We ran r²SCAN on CaNiPt3B [Cmmm, orthorhombic] and found that its volume dependence of the magnetic moment, ∂ln m/∂ln V is 3.24 and its incompressibility K is 160 GPa. We ran r2SCAN+rVV10 on Cs2Sr2NpS6 [C2/m, monoclinic] and found that its magnetic moment is 0.00 μB per atom. We ran HSE on jokokuite (MnSO4·5H2O) and found that its maximum absolute local magnetic moment on Mn (atomic-sphere integration) is 4.28 Bohr magnetons. We ran r²SCAN on Pd3Ag4Au4 [Immm] and found that its absorptive part ε2 of the interband dielectric function averaged from 800 to 2500 nm is 18. We ran r²SCAN on LaPd2Sn3 [Pbcm] and found that its per-atom electron population of the occupied La(5d) states is 2.1, its mean energy of the filled lanthanum 5d states measured from the Fermi level is -2.33 eV, its per-atom electron population of the occupied La(4f) states is 0.2, its mean energy of the filled lanthanum 4f states measured from the Fermi level is -1.69 eV, its per-atom electron population of the occupied Pd(4d) states is 9.3 and its mean energy of the filled palladium 4d states measured from the Fermi level is -3.53 eV. When YAc3O6 [R-3] is calculated with r²SCAN, the per-atom electron population of the occupied O(2p) states is 4.8 and the barycentre of the filled part of the O 2p band referenced to the valence band edge Ev is -1.20 eV. When Rb3La2PuSe6 [C2/m, monoclinic] is calculated with HSE, the theoretical VBM–CBM gap is 2.47 eV. We ran r²SCAN on Ba4AuIn2 [I4/mmm, tetragonal] and found that its density of states at the Fermi level with spin-orbit coupling is 0.81 per eV per atom.